Calculated properties

The reaction Hf(MeCp)2Me2 → Hf(MeCp)Me2* + MeCp* (Hf(MeCp)2Me2 = dimethylbis(methylcyclopentadienyl)hafnium) on bare TiN(100) (1.78 nm² cell) was studied in r²SCAN+rVV10, where its smallest of the 5 scissile hafnium–carbon bond distances at the transition state equals 2.38 Å, its longest hafnium–carbon distance in the transition state among the 5 such bonds broken in the reaction equals 3.47 Å and its lower bound on the imaginary frequency of the transition state equals 51 cm-1. Trichloro(cyclopentadienyl)hafnium adsorbed on a full inhibitor layer of (dimethylamino)trimethylsilane (bound by SiMe3(NMe2) → SiC5H14N* + ½ H2; 2.0 per nm²) on bare W(110) (1.48 nm² cell) was studied in r²SCAN+rVV10 (remark: not checked against measurements), where its E_ads of the molecule (negative = bound) equals -0.54 eV. The reaction [C3H7O]* + HfCl4 → Cl* + [C3H7O]HfCl3 at a full inhibitor layer of isopropanol (bound by iPrOH → C3H7O* + ½ H2; 3.4 per nm²) on bare Cu(111) (1.48 nm² cell, gas at 10 Pa) was studied in transition-state theory on rev-vdW-DF2//r²SCAN+rVV10 (remark: not checked against measurements; an upper limit; with estimated vibrations), where its log₁₀ of the net reaction rate per surface site (s⁻¹) at 150 °C, side reactions ignored equals 4.2, its log₁₀ of the net reaction rate per surface site (s⁻¹) at 250 °C, side reactions ignored equals 4.1 and its log₁₀ of the net reaction rate per surface site (s⁻¹) at 350 °C, side reactions ignored equals 4.1. Within transition-state theory on optB88-vdW//r²SCAN+rVV10, the reaction Hf(NMe2)4 → HfC8H24N4(H)* (in which the surface's O-H bond parts, with what it took from the surface in brackets; Hf(NMe2)4 = tetrakis(dimethylamido)hafnium) at a full inhibitor layer of FC6H4NH2 (bound by FC6H4NH2 + OH* → C6H5NF* + H2O; 3.3 per nm²) on a-HfO2 with a surface OH coverage of 6.7 per nm² (cell footprint 1.19 nm², gas pressure set to 10 Pa) (remark: not checked against measurements; one patch of a glass that a learned potential made; the product can fall back, so it assumes a further step that takes 1 s; with estimated vibrations) is found to have a log₁₀ of the net reaction rate per surface site (s⁻¹) at 150 °C, side reactions ignored of -8.9, a log₁₀ of the net reaction rate per surface site (s⁻¹) at 250 °C, side reactions ignored of -11.2 and a log₁₀ of the net reaction rate per surface site (s⁻¹) at 350 °C, side reactions ignored of -12.7. The reaction O-H* + Ru(EtCp)2 → O-Ru(EtCp)* + EtCpH (Ru(EtCp)2 = bis(ethylcyclopentadienyl)ruthenium) at a full inhibitor layer of bis(dimethylamino)dimethylsilane (bound by SiMe2(NMe2)2 + H* → SiC4H12N* + C2H7N; 2.1 per nm²), less one molecule per cell, on amorphous SiO2 with 4.1 OH per nm² (1.45 nm² cell, gas at 10 Pa) was studied in transition-state theory on optB88-vdW//r²SCAN+rVV10 (remark: not checked against measurements; one patch of a glass that a learned potential made; the reference layer relaxed to a lower form; the slab has a lower form; with estimated vibrations), where its log₁₀ of the net reaction rate per surface site (s⁻¹) at 150 °C, side reactions ignored equals -17.1, its log₁₀ of the net reaction rate per surface site (s⁻¹) at 250 °C, side reactions ignored equals -12.8 and its log₁₀ of the net reaction rate per surface site (s⁻¹) at 350 °C, side reactions ignored equals -10.6. The reaction MoO2Cl2 → MoOCl2* + O* at a full inhibitor layer of butanal (bound by butanal → C4H7O* + ½ H2; 3.8 per nm²) on clean Ru(0001) (cell footprint 1.57 nm²) was studied in optB88-vdW//r²SCAN+rVV10 (remark: not checked against measurements; a higher saddle may lie on the way; an unconfirmed saddle; the inhibitors move aside, over an unknown barrier), where its apparent activation energy relative to the separated reactants equals -1.22 eV, its activation barrier relative to the adsorbed state equals 0.27 eV and its inhibitor-induced shift in transition-state energy (inhibited minus uninhibited surface, each at its best site) equals 1.25 eV.